First-principles data

monoclinic (P21/c) Hf0.5Zr0.5O2 with Gd on 12.5% of the cation sites and F on 6.25% of the anion sites, stress-free, one quasi-random Hf14Zr14Gd4O60F4 cell by r2SCAN+rVV10 → effective CN of O 3.4, average bond distance of O to its bonded neighbors 2.146 Å, effective CN of F 2.8, average bond distance of F to its bonded neighbors 2.216 Å
vacancy-compensated Tm-doped Hf0.5Zr0.5O2 in the antipolar Pbca structure, 6.25% Tm on cation sites, 1.56% V_O on O sites, stress-free, one quasi-random Hf15Zr15Tm2O63 cell by r2SCAN+rVV10 → effective CN of O 3.4, average bond distance of O to its bonded neighbors 2.141 Å
barium-doped Hf0.75Zr0.25O2, monoclinic P21/c polymorph, 6.25% cation-site substitution, 3.12% of O sites vacant as compensation, stress-free, one quasi-random Hf23Zr7Ba2O62 cell by r2SCAN+rVV10 → effective CN of O 3.3, average bond distance of O to its bonded neighbors 2.128 Å
monoclinic (P21/c) HfO2 with Y on 12.5% of the cation sites and Mo on 6.25% of the cation sites, stress-free, one quasi-random Hf26Y4Mo2O64 cell by r2SCAN+rVV10 → effective CN of O 3.3, average bond distance of O to its bonded neighbors 2.120 Å